DFT results

* B2 nickel monoaluminide (Pm-3m), rhodium substitutional on nickel (Rh_Ni): DFT-r2SCAN (remark: not checked against measurements) relaxation volume 3.7 Å3, dE_f/dε for biaxial strain in the (001) plane, tension positive -29 meV/%, ∂E_form/∂ε for [100] uniaxial loading with free lateral relaxation, tensile strain positive -9 meV/%